First-principles data

[r2SCAN+U] CrNa2Cl4 in P2_1/c, No. 14: maximum atomic magnetic moment μ_max = 3.46 μB, magnetic polarization J = 0.00 T, FM stabilisation energy against the most favourable competing order = -1 meV per magnetic atom
[r2SCAN+rVV10] Re2OBr4Cl2 in C2/m, No. 12: mean atomic volume = 23.9 Å^3/atom